First-principles data

We ran HSE06 on indium interstitial near the heterointerface of an amorphous HfO2 film on amorphous In3GaZn2O8 (1.0 Å into the amorphous HfO2 from interface 1, bonded to 4 O at charge +3, bonded to 1 In + 3 O at charge +1) (remark: one site in one model; includes a wider rearrangement of the stack; not converged with the cell's size; this method missed its lab check; includes rebonding) and found that its mass-weighted structural difference between the equilibrium geometries in charge states +3 and +1 is 18.3 amu^½ Å.
We ran HSE06 on the barium-hydrogen pair (Ba_Hf–H_i) in monoclinic HfO2 [P2_1/c, No. 14] (net spin 1 μB at charge -2 and 0 μB at charge -3) (remark: one charge is never the lowest (negative U)) and found that its generalised configuration coordinate offset ΔQ between the -2 and -3 charge states is 4.03 amu^½ Å and its maximum ionic displacement between the -2 and -3 charge states is 0.36 Å.
When chromium incorporated on the titanium sublattice (Cr_Ti) in anatase O2Ti (net spin 2 μB at charge +2 and 1 μB at charge +1) is calculated with HISS (remark: the same atoms are lower as another defect; the spin is unsure), the generalised configuration coordinate offset ΔQ between the +2 and +1 charge states is 2.43 amu^½ Å and the maximum ionic displacement between the +2 and +1 charge states is 0.21 Å.
We ran r2SCAN on the phosphorus-vacancy pair (P_Ge–Va_Si) in zinc-blende GeSi (an ordered alloy, net spin 2 μB at charge -1 and 1 μB at charge -2) (remark: the spin is unsure) and found that its generalised configuration coordinate offset ΔQ between the -1 and -2 charge states is 2.34 amu^½ Å and its maximum ionic displacement between the -1 and -2 charge states is 0.12 Å.
When the tungsten-oxygen pair (W_In–O_i) in indium gallium zinc oxide InGaZnO4 [P2/m, No. 10] (with its cations ordered, on the In site with 6 O neighbours at a mean 2.19 Å, net spin 0 μB at charge +3 and 1 μB at charge +2, in a metastable form at charge +3) is calculated with HISS (remark: one charge is never the lowest (negative U)), the generalised configuration coordinate offset ΔQ between the +3 and +2 charge states is 4.64 amu^½ Å and the maximum ionic displacement between the +3 and +2 charge states is 0.55 Å.
We ran DD-r²SCAN on manganese incorporated on the aluminum sublattice (Mn_Al) in 2H-AlN (net spin 3 μB at charge +1 and 4 μB at charge 0) and found that its generalised configuration coordinate offset ΔQ between the +1 and 0 charge states is 1.00 amu^½ Å and its maximum ionic displacement between the +1 and 0 charge states is 0.13 Å.
We ran HSE06 on rhenium incorporated on the gallium sublattice (Re_Ga) in monoclinic Ga2O3 (on the Ga site with 4 O neighbours at a mean 1.84 Å, net spin 0 μB at charge +4 and 1 μB at charge +3, in a metastable form at charge +3) and found that its generalised configuration coordinate offset ΔQ between the +4 and +3 charge states is 9.94 amu^½ Å and its maximum ionic displacement between the +4 and +3 charge states is 0.63 Å.
When the silicon-vacancy pair (Si_Hf–Va_O) in hafnium zirconium oxide HfZrO4 [Pc, No. 7] (on the O site with 2 Hf + 2 Zr neighbours at a mean 2.19 Å, net spin 1 μB at charge +1 and 0 μB at charge 0, in a metastable form at charge 0) is calculated with DD-r²SCAN (remark: one charge is never the lowest (negative U)), the generalised configuration coordinate offset ΔQ between the +1 and 0 charge states is 2.26 amu^½ Å and the maximum ionic displacement between the +1 and 0 charge states is 0.11 Å.